Calculated properties

At the r2SCAN+rVV10 level, ZrCl$_{4}$ on fluorinated cubic bixbyite Y$_{2}$O$_{3}$(111) at 9.3 F nm⁻² (intact molecule, surface coverage 0.52 nm^-2) (remark: one of several forms of this termination) shows a shortest bond from adsorbate Cl to surface Y of 2.82 Å, a shortest bond from adsorbate Zr to surface O of 1.92 Å and a largest change in Zr-Cl bond length on adsorption of 0.216 Å.